| Formula | Case | Method | Remark | Result |
|---|---|---|---|---|
| P_Ru defect 2.1 Å beneath the Al/Ru-terminated (110) surface of RuAl | - | rev-vdW-DF2 | - | height of P relative to the top atomic plane of the clean surface -1.56 Å; shift of P from its lattice site 0.74 Å; d_min(P–Ru) 2.30 Å; d_min(P–Al) 2.56 Å; AIM atomic charge q_P -0.63 e; maximum displacement of the host atoms 0.71 Å |
| substitutional P at a lattice site 2.3 Å below the stepped Mo(321) surface | - | rev-vdW-DF2 | - | height of P relative to the top atomic plane of the clean surface -2.62 Å; shift of P from its lattice site 0.29 Å; d_min(P–Mo) 2.37 Å; AIM atomic charge q_P -0.79 e; maximum displacement of the host atoms 0.41 Å |
| atomic P on the Si-terminated C54-TiSi2(111) surface | axes a < b < c, 1.5 P atoms/nm², most stable site | rev-vdW-DF2 | the clean surface is partly reconstructed | height of P relative to the top atomic plane of the clean surface 0.77 Å; d_min(P–Si) 2.26 Å; d_min(P–Ti) 2.62 Å; AIM atomic charge q_P -1.14 e |